{"compound": "wurtzite-derived beryllium silicon nitride", "system": "V_N center, position 4a, x/a = 0.08, y/b = 0.62, z/c = 0.37", "method": "DD-RSH-CAM", "transition level above valence band (+3/+1) [eV]": 1.57, "transition level below conduction band (+3/+1) [eV]": 5.93, "transition level above valence band (+1/0) [eV]": 5.13, "transition level below conduction band (+1/0) [eV]": 2.37, "transition level above valence band (0/-1) [eV]": 5.58, "transition level below conduction band (0/-1) [eV]": 1.93}
{"compound": "cubic perovskite SrCoO3", "space_group": "Pm-3m", "system": "(100) surface, ending in CoO2 over SrO", "method": "DFT-r2SCAN", "work function [eV]": 6.2}
{"compound": "MgV4O10 (magnesium vanadium oxide)", "space_group": "P-1, No. 2", "system": "(001) slab, top layer O, then V, from the bulk band edges", "method": "r2SCAN+U", "ionization potential [eV]": 8.0}
{"compound": "CuTiPSe5", "space_group": "P-1, No. 2", "system": "Se_i center", "method": "DFT-HSE06", "transition level above valence band (+2/+1) [eV]": 0.31, "transition level below conduction band (+2/+1) [eV]": 0.62, "transition level above valence band (+1/0) [eV]": 0.42, "transition level below conduction band (+1/0) [eV]": 0.51}
{"compound": "Ca6Ag16N", "space_group": "Im-3m", "system": "(100) surface, ending in 4 Ag over Ca2Ag4", "method": "DFT-r2SCAN", "work function [eV]": 3.6}
{"compound": "TaSeS", "space_group": "P-3m1, No. 164", "method": "r2SCAN+rVV10", "volume [Å³ per atom]": 21}
{"compound": "barium pyrovanadate", "space_group": "C2/m, No. 12", "system": "(11-1) slab, top layer 2 O, then V, from the bulk band edges", "method": "DFT-r2SCAN", "ionization potential [eV]": 7.1}
{"compound": "HfO2", "space_group": "Pca21", "system": "Mg on Hf's site next to Ta on Hf's site", "method": "PBE0", "binding energy (positive if they attract) (Mg_Hf(-2) + Ta_Hf(+1) → Mg_Hf–Ta_Hf(-1)) [eV]": 0.50, "binding energy (positive if they attract) (Mg_Hf(-2) + Ta_Hf(0) → Mg_Hf–Ta_Hf(-2)) [eV]": 0.16}